Compound	Symmetry	Functional	Remark	E_f [eV per atom]
Re3Bi2S3	P-62m	DFT (PBE)	doubtful: it includes the strain energy of another functional's geometry	0.63
Al7Fe5Er	#44	DFT (PBE)	-	-0.40
VNbHfSi6	#3	DFT (PBE)	-	-0.48
TiGeO4	#30	r2SCAN meta-GGA	-	-2.58
ordered Zr0.5Hf0.5Si	#6	MACE-MPA-0 (machine-learned potential)	-	-0.89
TlSbS3	#62	DFT (PBE)	-	-0.13
MgCo4Ge	#187	SevenNet-l3i5 (machine-learned potential)	-	0.02
AuBiCl4	C2/m	PBE+D4	-	-0.66
Al2GaP2As	#8	DFT (PBE)	-	-0.51
SnRuSr2O6	#12	DFT (PBE)	doubtful: it includes the strain energy of another functional's geometry	-1.88
Mo3W4	#42	PET-OMAD-S (machine-learned potential)	-	0.00
Al4AgNiMn2	#47	DFT (PBE)	-	-0.29